Computed values

r2SCAN+rVV10 gives monolayer NbOCl2 (NbOI2 type) (at -2% strain along the metal-oxygen chain axis with the other axis held, in a form with no polar shift, on the polar form's lattice) (remark: not checked against measurements; it has no polar well) an energy relative to the polar form of 0.0 meV per 8-atom cell.

PBEsol gives the NbOI2-type TaOBrI monolayer with Br-bridged metal dimers (Br and I alternating on the bridges) (in a form with no polar shift, on its own relaxed lattice) (remark: not checked against measurements; it has no polar well) an energy relative to the polar form of 0.0 meV per 8-atom cell.

r2SCAN+rVV10 predicts that the NbOI2-type TaOClBr monolayer with Cl-bridged metal dimers (Cl and Br alternating on the bridges) (in a form with no polar shift, on the polar form's lattice) (remark: not checked against measurements; it has no polar well) has an energy relative to the polar form of 0.0 meV per 8-atom cell.

r²SCAN predicts that an NbOI2-type monolayer of NbOI2 (at +1% biaxial strain, in a form with no polar shift, on the polar form's lattice) (remark: not checked against measurements) has an energy relative to the polar form of 106.06 meV per 8-atom cell.